Nb2ZnGa5 (Cmmm, no. 65)
functional: DFT (PBEsol)
volume per atom: 15 A^3/atom

Sr2MnO2F2 (I4/mmm, no. 139)
functional: BLYP+SOC
remark: not the ground state
D(E) averaged from about 0.2 eV below to about 0.2 eV above EF: 0.291 states/eV per atom
maximum site-projected spin moment: 2.886 μB
maximum absolute m_orb over all atomic sites: 0.036 μB

BiSbAs2 (R3m, no. 160), under uniaxial strain of +1% in the [1-100] direction, other dimensions fixed
functional: HSE06+D3(BJ)
D(E) averaged from about 0.2 eV below to about 0.2 eV above EF: 0.121 states/eV per atom
E_strained − E_unstrained: 0.807 meV atom⁻¹
applied uniaxial stress (σ > 0 for tension): 0.975 GPa

K2BaPtO4 (I-4m2, no. 119)
functional: r2SCAN meta-GGA
lowest zone-center optical phonon frequency (negative if imaginary): 77.51 cm-1

ScSeH (P-6m2)
functional: HSE06 hybrid DFT
θD^el: 540.2 K

CdHg3Te4 (R3m), at 1.5 GPa
functional: r2SCAN meta-GGA
volume change: -3.357 %

Li4CaAs2 (R-3m, no. 166)
functional: PET-OMat-S+D3(BJ) (machine-learned potential)
remark: without LO-TO splitting
highest Γ-point phonon frequency: 476 cm-1

RbBaSrTlI6 (R3)
functional: r2SCAN meta-GGA
highest Γ-point phonon frequency of the simulation cell: 116.5 cm-1
E_mix (ref. RbBa2TlI6 and RbSr2TlI6, both R3): 1.480 meV atom⁻¹

RbTlO2 (R3m, no. 160)
functional: DD-RSH-CAM
theoretical smallest direct gap: 2.922 eV

Ga2AlP3 (I-4m2, no. 119), +1.5% (001) biaxial strain
functional: r2SCAN meta-GGA
lowest zone-center optical phonon frequency (negative if imaginary): 108.2 cm-1
average κL at 300 K: 44.97 W/mK
lattice thermal conductivity perpendicular to the c axis at 300 K: 49.44 W/mK
isotopically pure lattice thermal conductivity κ_pure at 300 K, averaged over x, y and z: 46.44 W/mK

AgSb3O6 (P2/m, no. 10), cell parameters taken from AgBi3O6
functional: MS-B86bl
D(E) averaged from about 0.2 eV below to about 0.2 eV above EF: 0.239 states/eV per atom

Mn2Fe3 (Fmmm, no. 69), at 6 gigapascals
functional: MEAM (force field)
remark: without LO-TO splitting
highest Γ-point phonon frequency: 284 cm-1

RbLi2PBr6 (R-3)
functional: r2SCAN meta-GGA
density: 3.195 g/cm3
avg. NN distance rNN: 2.697 Å
cell length a: 6.696 Å
unit-cell edge length c: 24.48 Å
average distance from the P site to its 6 nearest neighbors: 2.589 Å

Zn4S2SeTe (I-4)
functional: HSE06 hybrid DFT
theoretical band-gap energy: 2.6 eV

CsRbCd2P2 (P4mm, no. 99)
functional: PET-MAD-S 1.6 (machine-learned potential)
bulk modulus: 24 GPa

Ga2AlSbAs2 (Cm)
functional: GW (G0W0@r2SCAN)
theoretical smallest direct gap: 1.625 eV

CsAg2ScP2O8 (P-3m1, no. 164), cell parameters taken from CsK2ScP2O8
functional: SevenNet-l3i5 (machine-learned potential)
remark: without LO-TO splitting
highest Γ-point phonon frequency: 1042 cm-1

Ag2HgSiS3Te (Cm, no. 8)
functional: DFT (PBEsol)
remark: without LO-TO splitting
highest Γ-point phonon frequency: 493 cm-1

MgAg2SnSe4 (I-42m), +1% biaxial strain in the (100) plane, other dimensions held
functional: HSEsol
theoretical band-gap energy: 1.0 eV

Ta2CrRu (P4/mmm)
functional: HISS
D(E) averaged from about 0.2 eV below to about 0.2 eV above EF: 0.170 states/eV per atom
mean magnitude of the group velocity on the Fermi surface: 6.172 10⁵ m/s

Sn3Si7 (I-4m2, no. 119), uniaxial strain ε = -1.5% along [110]
functional: SevenNet-l3i5 (machine-learned potential)
remark: without LO-TO splitting
highest Γ-point phonon frequency: 433 cm-1

Rb4RuO4 (C2/m, no. 12), +3.38% [100]/[010] shear strain
functional: HSE06 hybrid DFT
theoretical band-gap energy: 2.0 eV

PdSe2F (C2221, no. 20)
functional: DFT (PBEsol)
remark: without LO-TO splitting
highest Γ-point phonon frequency: 311 cm-1

Ca2CdIBr5 (Cm, no. 8), uniaxial strain ε = +2.4% along [010]
functional: rVV10
E_strained − E_unstrained: 1.943 meV atom⁻¹
applied uniaxial stress (σ > 0 for tension): 0.788 GPa